First-principles data

MACE-MPA-0+D3(BJ) (machine-learned potential) run on tetragonal AlFeLa2O6 in I4/m (remark: not the ground state) finished: lowest optical-branch frequency at the BZ center (negative for an imaginary mode) = -103.7 cm^-1
PET-OMat-S (machine-learned potential) run on YZr2Zn in P4mm finished: lowest optical-branch frequency at the BZ center (negative for an imaginary mode) = 98.26 cm^-1
DFT-PBEsol run on orthorhombic Cu3Ca2O5 in Cmmm finished: lowest optical-branch frequency at the BZ center (negative for an imaginary mode) = 50.02 cm^-1
DFT-PBEsol run on Cs4RuO4 in I4/m (remark: not the ground state) finished: lowest optical-branch frequency at the BZ center (negative for an imaginary mode) = 55.14 cm^-1
SevenNet-0 (machine-learned potential) run on rhombohedral Pd6La2B in R-3m (remark: doubtful: it relaxed to a cell whose proportions differ from the given one's by over 8%) finished: lowest optical-branch frequency at the BZ center (negative for an imaginary mode) = 46.77 cm^-1
PET-OMAD-S (machine-learned potential) run on tetragonal Tl2MgSiTe4 in I-42m finished: lowest optical-branch frequency at the BZ center (negative for an imaginary mode) = 25.55 cm^-1
PET-OMat-S (machine-learned potential) run on tetragonal Al2AgMn in P4/mmm finished: lowest optical-branch frequency at the BZ center (negative for an imaginary mode) = 75.51 cm^-1
SevenNet-0 (machine-learned potential) run on tetragonal ZnAgPO4 in I-4 finished: lowest optical-branch frequency at the BZ center (negative for an imaginary mode) = 61.57 cm^-1
DFT-PBEsol run on monoclinic AgSr5O6 in C2/m finished: lowest optical-branch frequency at the BZ center (negative for an imaginary mode) = -33.39 cm^-1
PET-MAD-S 1.6+D3(BJ) (machine-learned potential) run on cubic IrYCa in F-43m finished: lowest optical-branch frequency at the BZ center (negative for an imaginary mode) = 134.5 cm^-1
DFT-PBEsol run on trigonal CuLiNaF6 in P312 finished: lowest optical-branch frequency at the BZ center (negative for an imaginary mode) = 71.15 cm^-1
DFT-PBEsol run on orthorhombic GaNiV4 in Cmmm finished: lowest optical-branch frequency at the BZ center (negative for an imaginary mode) = 137.7 cm^-1